Q: What does r2SCAN with HSE06's shift give for amorphous Sb22As13P10Se55 (remark: a learned potential made the glass; this method failed a lab check: Tauc gap, between like materials)?
A: The calculated optical band gap E$_{g}$ from the Tauc plot is 1.352 eV.

Q: What does r2SCAN with HSE06's shift give for amorphous Ti44Sc31Ta25 oxide (remark: a learned potential made the glass)?
A: The calculated optical band gap E$_{g}$ from the Tauc plot is 4.206 eV and the refractive index (633 nm) is 2.242.

Task: estimate the r2SCAN with HSE06's shift result for amorphous germanium lead aluminum oxide (Ge$_{0.5}$Pb$_{0.36}$Al$_{0.14}$O$_{1.57}$) (remark: a learned potential made the glass).
Answer: calculated optical band gap E$_{g}$ from the Tauc plot 4.002 eV and refractive index (633 nm) 1.929

Task: estimate the r2SCAN with HSE06's shift result for amorphous Si65Al22Y13 oxynitride with 48% N (remark: a learned potential made the glass).
Answer: calculated optical band gap E$_{g}$ from the Tauc plot 4.806 eV and refractive index (633 nm) 1.866